DFT results

crystal	case	theory	remark	Zn 2p3/2 BE (vs. E_vac of the adsorbate-free surface, one-point calibration to experiment) [eV]
hydroxylated (0001) surface of wurtzite ZnO with 5.6 bridging OH groups per nm²	surface Zn atom (bonded to 3 O; 1.3 Å below the adsorbate-free surface's top heavy atom) beside reacted AlEt3 (split into C4H10Al (on O) and C2H5 (on Zn)), coverage 0.92 per nm²	r2SCAN ΔSCF on r2SCAN+rVV10 geometries	its lab check passed, but had no case like this; the slab has an unscreened polarization field; the slab's own field lowers the top's lines by roughly 0.2 eV against the substrate's; its calibration, in a metal, may not carry over; other products may be lower	1024.53